Computed values

second transition state in the aqueous oxidation of the Si-C bond of SiF3-CH2SiH3 (a cluster model of SiC or SiCO) by H2O2, 3 further explicit waters, etchant at 1 mol/L, multistep oxidation; at this point: Si-O forms, C-O forms, Si-C breaks, O-O breaks and H transfer
functional: B3LYP-D4/C-PCM
distance between the central Si and the leaving C: 2.019 Å
imaginary frequency magnitude: 514 cm-1
Si···O distance for the bond being formed: 2.927 Å
angle between the incoming and leaving groups at the reaction center: 104 deg

activated complex through which Co(CH<sub>2</sub>CHCH<sub>2</sub>)(CO)<sub>3</sub> and SiH<sub>2</sub>I<sub>2</sub> exchange ligands in the gas phase to form CoI(CO)<sub>3</sub> and SiH<sub>2</sub>ICH<sub>2</sub>CHCH<sub>2</sub>, S = 1 pathway
functional: ωB97X-D3(BJ)
incipient Si–C bond distance: 2.48 Å
Mayer bond index for the forming Si-C bond: 0.39

the first transition state in the aqueous cleavage of the Si-C bond of Si(OH)3-CH3 (a cluster model of a low-k organosilicate) by HF, no further explicit waters, etchant at 1 mol/L, associative path; at this point: Si-F forms and H transfer
functional: B3LYP-D4/C-PCM
distance between the central Si and the leaving C: 1.839 Å
imaginary frequency magnitude: 306 cm-1
Si···F distance for the bond being formed: 2.226 Å
angle between the incoming and leaving groups at the reaction center: 86 deg

the gas-phase ligand exchange SiH(CH3)2(N(CH3)2) + Al(CH3)3 → Si(CH3)3(N(CH3)2) + AlH(CH3)2
functional: ωB97X-D3(BJ)
Si-C distance (new bond, first product): 1.88 Å
Mayer bond order (MBO) of the newly formed Si–C bond in the first product: 1.14
Hirshfeld partial charge on the Si atom of the first product: 0.41 e
interatomic distance R(Al-H) of the newly created bond in the second product: 1.59 Å
Mayer bond index for the Al-H bond formed in the second product: 0.94
Hirshfeld charge on Al in the second product: 0.55 e

the second transition state in the aqueous cleavage of the Si-C bond of Si(OH)3-CH3 (a cluster model of a low-k organosilicate) by HF, 2 further explicit waters, etchant at 1 mol/L, associative path; at this point: Si-C breaks and H transfer
functional: B3LYP-D4/C-PCM
distance between the central Si and the leaving C: 2.130 Å
imaginary frequency magnitude: 1325 cm-1

transition state of the gas-phase ligand exchange Ni(CH2CHCH2)Cp + SiF4 → NiCpF + SiF3CH2CHCH2, elementary reaction 1 of 2 in the spin-singlet route
functional: ωB97X-D3(BJ)
remark: spin-contaminated
r_Si–C (bond formed during the reaction): 2.10 Å
Mayer bond order of the Si–C bond formed in the reaction: 0.68

gas-phase metathesis SiH(CH<sub>3</sub>)<sub>2</sub>(N(CH<sub>3</sub>)<sub>2</sub>) + BH<sub>3</sub> → SiH<sub>2</sub>(CH<sub>3</sub>)(N(CH<sub>3</sub>)<sub>2</sub>) + BH<sub>2</sub>CH<sub>3</sub>
functional: ωB97X-D3(BJ)
distance between the Si and C atoms of the reacting bond in the first reactant: 1.87 Å
Si–C Mayer bond order in the first reactant (reacting bond): 1.12
Hirshfeld atomic charge on silicon in reactant 1: 0.39 e
B–H interatomic distance for the bond undergoing reaction in the second reactant: 1.20 Å
Mayer bond order of the second reactant's reacting boron–hydrogen bond: 0.98
q(B) (Hirshfeld, second reactant): 0.18 e

the third transition state in the aqueous cleavage of the Si-C bond of SiF3-CF3 (a cluster model of a low-k film, as made or after a plasma) by HF2⁻, 3 further explicit waters, etchant at 1 mol/L, associative path; at this point: Si-C breaks and 2 H transfers
functional: B3LYP-D4/C-PCM
distance between the central Si and the leaving C: 2.928 Å
imaginary frequency magnitude: 120 cm-1